Simulation summary

Task: estimate the HSE12s result for Y2TiInN in No. 123 (on the lattice of Y2HfInN).
Answer: net magnetization 0.36 Bohr magnetons per atom